Computed values

[HSE06] TiLi2RbCsSe4 (P2, #3): average Ti-site bond length (4 nearest neighbors) = 2.378 Å